First-principles data

Compound, Symmetry, System, Theory, Remark, Result
dissociation of Ni(CH2CHCH2)2* into Ni(CH2CHCH2)* and CH2CHCH2* on the Ni/Si-terminated NiSi(111) surface precovered with 2.6 Si atoms per nm², -, in-plane cell area 1.16 nm², harmonic transition-state theory on rev-vdW-DF2, "this method missed its lab check on clean surfaces' barriers; may be too fast, as any rise to the separated fragments isn't counted", log10 of the forward rate coefficient in s⁻¹ at 200 °C 9.3; log10 of the forward rate coefficient in s⁻¹ at 300 °C 9.9; log10 of the forward rate coefficient in s⁻¹ at 400 °C 10.4; log10 of the reactive uptake coefficient per gas-surface collision at T = 300 °C 0.0
monoclinic hafnium dioxide, P2_1/c, "C on the O site neighboring Nb on the Hf site, lowest-energy configuration for each charge state", HSE06 hybrid DFT, the supercell may bias an open shell's anisotropy; not checked against measurements, "change in charged-state formation energy at EF = VBM, q = -2, hydrostatic ΔV/V = -1.5% 134 meV; change in charged-state formation energy at EF = VBM, q = -2, hydrostatic ΔV/V = +1.5% -93 meV; change in defect formation energy at -2% biaxial strain in the (001) plane for charge state -2, with the Fermi level at the VBM 294 meV; change in defect formation energy at +2% biaxial strain in the (001) plane for charge state -2, with the Fermi level at the VBM -209 meV; change in defect formation energy at -1% strain under uniaxial stress along [100], charge state -2, Fermi level at the VBM 111 meV; change in defect formation energy at +1% strain under uniaxial stress along [100], charge state -2, Fermi level at the VBM -106 meV"
amorphous In-Ga-Zn oxide (In:Ga:Zn = 2:1:3), -, "O atom (bonded to 2 In and 2 Zn; 2.73 Å from the defect) at an O vacancy with one H 3.7 Å away (charge +1; as H on metal; the missing O was bonded to 3 In and 2 Zn; the metals nearest to the vacant site are Zn at 2.2 Å, In at 2.2 Å, In at 2.3 Å, In at 2.5 Å and Zn at 2.5 Å)", LAK on r2SCAN geometries, such values missed their lab check; a learned potential made the glass, ¹⁷O quadrupolar coupling constant C_Q 2.65 MHz
defect-free freestanding 1H-WSe2 monolayer with one P atom on it, -, in the landing configuration, rev-vdW-DF2 on r2SCAN+rVV10 geometries, -, net spin moment 1 μ_B
S at the CSL interface of Ru(0001) with two graphene layers, -, "a single solute atom per 0.82 nm², 13:16 in-plane cell ratio, misoriented by 13.9°, graphene strained -1%/-1%", r2SCAN+rVV10, "the same calculation in r2SCAN missed its lab check; an idealized interface, with no sites tried inside the graphene", "Rice-Wang change in work of separation per solute atom, solute on the Ru fracture surface (negative if embrittling) -2.17 eV; change in ideal work of separation per area, solute remaining on the Ru surface -0.42 J m⁻²"
α-aluminium oxide, R-3c, "Ta on the Al site, charge -1, spin 3/2, about C3 symmetry, nucleus: Al with 6 O at 1.84 to 2.01 Å, 3.51 Å from the atom with the most spin, mean of 3 alike", HSE06 hybrid DFT, -, e²qQ/h of ²⁷Al -6.89 MHz; EFG asymmetry parameter η 0.26; integrated spin magnetization in the atom's Voronoi volume 0.005 electrons; s-projected spin magnetization within the atom's PAW sphere 0.003 electrons; p-projected spin magnetization within the atom's PAW sphere 0.002 electrons; d-projected spin magnetization within the atom's PAW sphere 0.001 electrons
alpha-quartz silicon dioxide, -, "Hf on the Si site neighboring a Cu interstitial defect, charge +2, spin 1/2, about C1 symmetry, nucleus: Cu with 4 O at 1.89 to 2.24 Å, part of the defect and with the most spin", HSE06 hybrid DFT, "transition-metal guests' couplings missed their lab check; the orbital term is left out, and may be large", ⁶³Cu anisotropic hyperfine constant b (A∥ = a + 2b) 273 MHz
amorphous In-Ga-Zn oxide (In:Ga:Zn = 1:3:6), -, "Ga atom (bonded to 4 O; 3.77 Å from the defect) at an O vacancy (charge +2; the missing O was bonded to 1 Ga and 3 Zn; nearest metals Ga at 2.0 Å, Zn at 2.1 Å, Zn at 2.7 Å, Zn at 2.8 Å and Ga at 3.4 Å)", r2SCAN meta-GGA, "not checked against measurements; a learned potential made the glass; without the cell's charged background, about 0.2 eV higher per unit of positive charge; with the core hole its sign may differ", initial-state Ga 1s core-level shift (CLS) from the mean Ga binding energy in the defect-free film 0.25 eV; initial-state chemical shift of the Ga 1s XPS binding energy from the same atom's defect-free value 0.24 eV
a single W adatom on Au(111) under 1.5% of biaxial compression, -, -, r2SCAN+rVV10, "not checked against measurements; the adatom is metastable, as it's lower once it enters or rearranges the surface", "Ea for hopping along the fast-diffusion direction 0.062 eV; Ea (exchange mechanism, adatom with surface atom) 0.294 eV"
titanium silicocarbide, P6_3/mmc, "La on the Ti site, most stable of the symmetry-inequivalent sites", optB86b-vdW on r2SCAN geometries, not checked against measurements, heat of solution of lanthanum (references: bulk La and bulk Ti) 2.96 eV
antipolar orthorhombic (Pbca) Hf0.5Zr0.5O2 with Er on 6.25% of the cation sites and compensating vacancies on 1.56% of the O sites, -, "clamped to the polar phase's (111) plane at 0% biaxial strain, in its own lowest orientation, one quasi-random Hf15Zr15Er2O63 cell", r2SCAN+rVV10, not checked against measurements, relative energy with respect to the ferroelectric Pca2_1 film -13.1 meV per formula unit
second intermediate of the Si(NH2)2(OH)–NHSiH3 cluster (modelling silicon nitride) during aqueous cleavage of its Si–N bond by F⁻, -, "1 further explicit water, etchant at 1 mol/L, associative path; at this point: adduct", B3LYP-D4/C-PCM, -, silicon–nitrogen separation along the bond to the leaving group 2.119 angstrom; Si-F bond length (entering group) 1.714 angstrom; angle of the new bond relative to the bond to the leaving group 177 deg
"SiH2I on CoSi2(111), Si-terminated, precovered with iPr-amd (1.3 nm⁻²)", -, "1.49 nm² cell, iPr-amd: N,N'-diisopropylacetamidinate", rev-vdW-DF2, this method missed its lab check on clean surfaces, "formation energy E_f with respect to gaseous SiH4, HI and H2 -1.78 eV"
bare (111)-oriented rhodium surface, -, "surface Rh atom (bonded to 9 Rh, and to O of the adsorbate; level with the adsorbate-free surface's top heavy atom; one of 3 alike) beside the adsorbed product of the step Cu(acac)2 → Cu(acac)* + acac*, at a coverage of 1.01/nm²", r2SCAN+rVV10, the product may have lower forms, Rh-Rh bond length (min) 2.59 angstrom; longest Rh–Rh bond length 2.76 angstrom; distance from surface Rh to the bonded O atom of the adsorbate 2.11 angstrom
the aqueous cleavage of the Ge-O bond of Ge(GeH3)3-OGeH3 (a cluster model of germanium's native oxide) by HF2⁻, -, "3 further explicit waters, etchant at 1 mol/L, associative path", LC-ωPBE-D3(BJ)/SMD//B3LYP-D4, "this method missed its lab check; no saddle was found, so a constrained structure stands in for it", Gibbs free energy of the first transition state (Ge-F bond formation) relative to the separated reactants at 25 °C 54.0 kJ/mol
SiH3Cl* dissociation to SiH2Cl* + H* on the (111) face of Si-terminated NiSi2 carrying 5.2 CH2CHCH2 per nm², -, in-plane cell area 1.15 nm², RPBE//rev-vdW-DF2, "the surface itself rearranges; the layer has a lower arrangement that the search missed; the layer rearranges into a higher form than its reference, and a lower one may exist; the search may have missed a lower arrangement of the layer; the reactant is unbound in this method, so this means little", Ea from the adsorbed reactant 2.27 eV
"clean strained-Si (001) surface (2×1, −3.0% in-plane strain)", -, "neutral S atom on Si's site, A = 2.22 nm² per surface cell", r2SCAN+rVV10, this method missed its lab check; includes a rearrangement of the surface; may include the trapping of the dopant's carrier, "segregation energy to the 4th atomic layer from the 9th, under a dimer row (negative = energetically favored) -1.57 eV"
SiC, F-43m, "interstitial Na at the Si core of the 30° Shockley partial, Burgers vector 1/6⟨112⟩, line along ⟨110⟩, glide plane (111), core structure: glide set, with its core atoms paired along the line, one defect per 12.3 Å of line", r2SCAN meta-GGA, this method missed its lab check in Si, "defect–dislocation binding energy for q = +1, positive for attraction 3.94 eV"
[Cu(C6H8N3O2)(H2O)4]⁺(aq), -, "octahedral, doublet, ligand bound by 1 amine N and 1 ring N, protonated at ring N; ligand, in any protonation state: L-histidinate", B3LYP-D4/C-PCM with 12 explicit outer waters, -, "average distance from copper to the nitrogen donor in the ligand's ring 1.994 angstrom; dav(Cu–N_amine) 2.042 angstrom; mean bond length ⟨Cu–Ow⟩ 2.260 angstrom; number of hydrogen bonds accepted from the solute by outer-shell water molecules 6; hydrogen-bond number NHB (donor: outer waters, acceptor: solute) 6"
H* on Ir(211) precovered with 1.6 hfac/nm², -, "1.82 nm² cell, hfac: hexafluoroacetylacetonate", RPBE//rev-vdW-DF2, the same calculation in rev-vdW-DF2 missed its lab check on clean surfaces; the clean surface's cell may differ in width, change in E_ads with respect to the pristine surface (positive = less strongly bound) 0.05 eV
"Pd_Si in ScSi(010) (Sc-terminated, site depth 2.1 Å)", -, setting with b > a > c, rev-vdW-DF2, this method missed its lab check on pure metals, "ΔE_sub (Pd from Pd(s), Si to Si(s)) 0.35 eV"
trigonal LN, -, Cd on the Nb site, r2SCAN meta-GGA, the spin is unsure, Cd local moment for q = +2 (PAW sphere) 0.04 μ_B
sinoite (disilicon dinitride oxide), -, "Mn on the Si site, charge +1, spin 1, about C1 symmetry, nucleus: Si with 1 O at 1.61 Å and 3 N at 1.71 to 1.77 Å, 3.07 Å from the atom with the most spin, mean of 2 alike", PBEsol on HSE06 geometries, -, integrated spin magnetization in the atom's Voronoi volume 0.012 electrons
ruthenium monosilicide, Pm-3m, "under (110)[1-11] shear, all other stress components relaxed", r2SCAN meta-GGA, -, volume strain εV under 1.4% applied shear strain 0.0 %; volume strain εV under 3.5% applied shear strain 0.1 %; volume strain εV under 7% applied shear strain 0.4 %; volume strain εV under 10.5% applied shear strain 1.0 %